Crystal, Case, Theory, Lowest Wiberg bond order from Fe to the ligand's carboxyl O, Highest Wiberg bond order from Fe to the ligand's carboxyl O, Wiberg bond order from Fe to the ligand's amine N, Lowest Wiberg bond order from Fe to water, Highest Wiberg bond order from Fe to water
[Fe(C₄H₅NO₄)(H₂O)₃]⁺ dissolved in water, "octahedral, sextet, ligand bound by 1 amine N and 2 carboxyl O; ligand, in any protonation state: L-aspartate", ωB97M-V/SMD//B3LYP-D4 with no outer waters, 0.36, 0.41, 0.29, 0.20, 0.21